DFT results

- 4H-silicon carbide, substitutional chlorine on the carbon site, Wyckoff position 2b at (1/3, 2/3, 0.44), growth conditions that minimize the defect formation energy: r2SCAN with HSE06 band edges defect formation energy E^f for a mid-gap Fermi level 6.04 eV
- ClO3SeSm in No. 62, oxygen self-interstitial, assuming phase equilibrium with the bulk decomposition products: r2SCAN with HSE06 band edges defect formation energy E^f for a mid-gap Fermi level 2.32 eV
- B2BiFO4 in No. 145, fluorine self-interstitial, at the defect's most favorable μ limit: r2SCAN with HSE06 band edges defect formation energy E^f for a mid-gap Fermi level 1.37 eV
- Sr2ZnBiP in P21/m, Dy on Sr's site, site 2e at 0.23 0.25 0.97, in the growth that favours it most: r2SCAN+rVV10 with HSE06 band edges defect formation energy E^f for a mid-gap Fermi level 1.21 eV
- Bi3In4S10 in P-1, F on S's site, site 2i at 0.38 0.46 0.67, in the growth that favours it most: r2SCAN with HSE06 band edges (remark: further charges may be stable) defect formation energy E^f for a mid-gap Fermi level 0.19 eV
- O14Pb5Ti5 in No. 1, substitutional nitrogen on the oxygen site, 1a position (0.8, 0.89, 0.59), optimal growth conditions for forming this defect: r2SCAN with HSE06 band edges (remark: further charges may be stable) defect formation energy E^f for a mid-gap Fermi level 1.23 eV
- Cd3HgSe4 in No. 215, cadmium-on-mercury antisite, at the defect's most favorable μ limit: r2SCAN+rVV10 with HSE06 band edges defect formation energy E^f for a mid-gap Fermi level -0.06 eV
- As2CsSe3 in No. 62, substitutional chlorine on the selenium site, 4c site at fractional coordinates (0.09, 0.25, 0.59), growth optimized for forming this defect: r2SCAN+rVV10 with HSE06 band edges defect formation energy E^f for a mid-gap Fermi level 1.06 eV